Simulation summary

Zn_Si (q = 0) in ZnCdSiO4 [I212121] (28 atoms per supercell) was studied in r2SCAN+rVV10, where its calculated largest Eg near the Fermi energy equals 2.047 eV and its calculated HOMO-LUMO gap equals 0.050 eV. Sn_In (site 1 of 2) in In3Sc4N7 [C2/m] (sublattice concentration 1/6) was studied in GGA-PBEsol, where its calculated largest Eg near the Fermi energy equals 1.283 eV and its calculated HOMO-LUMO gap equals 0.000 eV. S_P (site 1 of 2) in Ga2InAl3P3As3 [Cm] (sublattice concentration 1/9) was studied in GGA-PBEsol, where its calculated largest Eg near the Fermi energy equals 1.063 eV and its calculated HOMO-LUMO gap equals 0.000 eV. Within RPBE, Al substituting for Zn (site 4 of 5) in Zn5S4Se [Cm] (1 in 15) is found to have a calculated largest Eg near the Fermi energy of 2.015 eV and a calculated HOMO-LUMO gap of 0.000 eV. A neutral Li interstitial in KSn2Cl5 [Fmmm] (32-atom cell) was studied in PBEsol0, where its calculated largest Eg near the Fermi energy equals 2.350 eV, its calculated HOMO-LUMO gap equals 1.826 eV, its net spin magnetisation per cell equals 1 Bohr magnetons and its largest on-site spin moment equals 0.339 Bohr magnetons. ordered In0.5Al0.5P [P-4m2] was studied in RPBE, where its calculated largest Eg near the Fermi energy equals 1.719 eV and its calculated HOMO-LUMO gap equals 1.719 eV. In experiments on In0.5Al0.5P (alloy, F-43m), the smallest direct gap is 2.61 eV (film, 6e+17 carriers per cm³, p-type cladding layer in laser structure, photoreflectance). Within HSE, AlSc2N3 [P2/m] is found to have a calculated largest Eg near the Fermi energy of 1.478 eV and a calculated HOMO-LUMO gap of 1.478 eV. A neutral In vacancy (site 2 of 2) in In2Al2P3As [Cm] (under +0.5% of biaxial strain in the (001) plane (on the ordered crystal's own axes), 48-atom cell) was studied in PBE0 (remark: doubtful: differences from other cells or methods may come from unequal k-meshes, smearings or other settings), where its calculated largest Eg near the Fermi energy equals 1.468 eV, its calculated HOMO-LUMO gap equals 1.208 eV, its net spin magnetisation per cell equals 3 Bohr magnetons and its largest on-site spin moment equals 0.318 Bohr magnetons.